Calculated properties

We ran PW91 on Bi substituting for Te (next to 3 Be and 1 Cd) in BeCd2Te3 (space group P3m1) (1 in 12) (remark: doubtful: it includes the strain energy of another functional's geometry) and found that its substitution energy E_sub is 1.8 eV. When a Si-for-Ga substitution (Si_Ga) in Zr2Ga (space group I4/mcm, #140) (1 in 8) is calculated with PET-MAD-S 1.6 (machine-learned potential), the substitution energy E_sub is -0.8 eV. We ran DFT (PBEsol) on Al substituting for Si (site 3 of 3) in MoSi3C4 (space group P3m1) (1 in 12) and found that its substitution energy E_sub is 1.1 eV. We ran PET-MAD-S 1.6+D3(BJ) (machine-learned potential) on a Br-for-S substitution (Br_S) (site 4 of 4) in WMo3S8 (space group Pmm2, #25) (1 in 16) and found that its substitution energy E_sub is 1.0 eV. We ran DFT (PBEsol) on a Mg-for-Na substitution (Mg_Na) in nitratine (NaNO3) (space group R-3c, #167) (1 in 8) and found that its substitution energy E_sub is -0.1 eV. We ran SevenNet-0 (machine-learned potential) on a B-for-Si substitution (B_Si) in willemite-II Si3N4 (1 in 12) and found that its substitution energy E_sub is 2.1 eV. When a Mn-for-Cu substitution (Mn_Cu) in Cu2TlTe2 (space group I4/mmm, #139) (1 in 10) is calculated with DFT (PBEsol), the substitution energy E_sub is 0.0 eV. We ran SevenNet-0 (machine-learned potential) on a Se-for-N substitution (Se_N) (site 2 of 6) in AlB5N6 (space group Cm, #8) (1 in 18) (remark: doubtful: it includes the strain energy of another functional's geometry) and found that its substitution energy E_sub is 4.0 eV. We ran DFT (PBEsol) on Mg substituting for Sn (site 4 of 6) in SiSn (space group P3m1) (1 in 18) and found that its substitution energy E_sub is 1.0 eV. We ran rev-vdW-DF2 on a Ti-for-Nb substitution (Ti_Nb) in NbC (space group I4/mmm, #139) (under -0.8% of biaxial strain in the (001) plane, 1 in 16) (remark: doubtful: it includes the strain energy of another functional's geometry) and found that its substitution energy E_sub is -1.0 eV. We ran r2SCAN meta-GGA on P substituting for S in CdZnSeS (space group Pmm2) (1 in 8) and found that its substitution energy E_sub is 2.5 eV. When a Ga-for-Ge substitution (Ga_Ge) in SnGeSiN4 (space group Imma, #74) (1 in 4) is calculated with DFT-LDA (remark: doubtful: it includes the strain energy of another functional's geometry), the substitution energy E_sub is 1.2 eV. We ran PBEsol+D3 on a P-for-C substitution (P_C) in 3C-SiC (space group F-43m, #216) (1 in 16) (remark: doubtful: it includes the strain energy of another functional's geometry) and found that its substitution energy E_sub is 1.8 eV. When a Ga-for-Al substitution (Ga_Al) in SrAlSi (space group P-6m2, #187) (1 in 8) is calculated with r2SCAN meta-GGA, the substitution energy E_sub is -0.2 eV. When substitutional Pd (Pd_Pt) in Pt (space group Fm-3m, #225) (1 in 27) is calculated with r2SCAN+SOC (remark: doubtful: it includes the strain energy of another functional's geometry), the substitution energy E_sub is -0.1 eV. When a Pb-for-Sb substitution (Pb_Sb) (site 2 of 2) in hexagonal GeSb4Te7 (space group P-3m1, #164) (1 in 12) is calculated with rev-vdW-DF2, the substitution energy E_sub is -0.3 eV. When Sc substituting for Ti in Ti2CoNiSi8 (space group Cmmm) (1 in 4) is calculated with DFT-LDA (remark: doubtful: it includes the strain energy of another functional's geometry), the substitution energy E_sub is 0.2 eV. When a Ga-for-Hg substitution (Ga_Hg) in HgZn2SeTe2 (space group Cm, #8) (under +4.5% of biaxial strain in the (10-10) plane (on the ordered crystal's own axes), 1 in 4) is calculated with r2SCAN meta-GGA, the substitution energy E_sub is 0.1 eV. We ran PET-OMat-S+D3(BJ) (machine-learned potential) on Cd substituting for In (site 1 of 2) in InGaPSb (space group Pm) (1 in 8) and found that its substitution energy E_sub is 0.3 eV. When a Ga-for-Sn substitution (Ga_Sn) in stannite-type Cu2ZnSnSe4 (1 in 4) is calculated with PBE+D3 (remark: doubtful: it includes the strain energy of another functional's geometry), the substitution energy E_sub is -0.6 eV. When substitutional Au (Au_Ag) in Ag (space group Fm-3m, #225) (1 in 27) is calculated with SevenNet-l3i5 (machine-learned potential), the substitution energy E_sub is -0.2 eV. When a S-for-N substitution (S_N) (site 4 of 4) in Mg2GeSiN4 (space group P21, #4) (1 in 16) is calculated with MACE-MPA-0 (machine-learned potential), the substitution energy E_sub is 1.6 eV. We ran RPBE on a Ga-for-Si substitution (Ga_Si) in HfSiO4 (space group F-43m, #216) (1 in 4) and found that its substitution energy E_sub is 5.7 eV. When a Cd-for-Cu substitution (Cd_Cu) in SnCuO2 (space group P4mm, #99) (1 in 8) is calculated with r2SCAN meta-GGA (remark: doubtful: it includes the strain energy of another functional's geometry), the substitution energy E_sub is -1.3 eV. When a Hf-for-Zr substitution (Hf_Zr) in Zr2MoRh3 (space group R-3m, #166) (under -1.5% of biaxial strain in the (0001) plane ({111} on the underlying cubic axes), 1 in 8) is calculated with DFT (PBE), the substitution energy E_sub is 0.0 eV. We ran DFT (PBEsol) on substitutional F (F_C) in a sheet of C (under +3.2% of biaxial strain in its plane, 1 in 32) and found that its substitution energy E_sub is 4.6 eV. We ran SevenNet-l3i5 (machine-learned potential) on a Eu-for-In substitution (Eu_In) in luzonite-type InGa3N4 (1 in 4) and found that its substitution energy E_sub is -0.3 eV. We ran PET-MAD-S 1.6 (machine-learned potential) on a Ga-for-Si substitution (Ga_Si) in Mo3Si (space group Fm-3m, #225) (1 in 8) and found that its substitution energy E_sub is 0.4 eV. When a Ge-for-Ga substitution (Ge_Ga) (site 2 of 4) in CdGa4As4Se (space group Cm, #8) (1 in 12) is calculated with BLYP (remark: doubtful: it includes the strain energy of another functional's geometry), the substitution energy E_sub is 0.8 eV. When Ta substituting for Nb in NbSi2 (space group P3112) (1 in 9) is calculated with DFT (PBE), the substitution energy E_sub is 0.2 eV. We ran DFT (PBEsol) on Y substituting for K in KBi2 (space group Fd-3m) (1 in 8) (remark: doubtful: the k-mesh, or the interpolation on it, may be too coarse) and found that its substitution energy E_sub is 1.5 eV. We ran PET-OMat-S (machine-learned potential) on a Na-for-K substitution (Na_K) in KO4Br (space group I41/a, #88) (1 in 4) and found that its substitution energy E_sub is 0.7 eV.